First-principles data

[HSE06] C adatom over second-layer C, dangling bond backed by three Si, near the nitrogen-treated SiO2 interface on polar 4H-SiC, 0.5 Å into the amorphous SiO2 from interface 1, the Si face, (0001), of 4H-SiC against nitrided SiO2, total charge +1, reaction: C-H → bare C + H in a nearby bond (remark: one path at one site in one model; a route with other bond changes is lower; the bonds that change differ from those named; an end point may not be fully relaxed; more than one step, with one saddle converged; this method missed its lab check): energy of the transition state relative to the neutral passivated site alone and a hole at the valence edge of 4H-SiC = 2.78 eV